First-principles data

Task: estimate the MS-PBEl result for Rb₂AgAuH₆ [I4/mmm] (remark: doubtful: it includes the strain energy of another functional's geometry).
Answer: E_f -0.1 eV atom⁻¹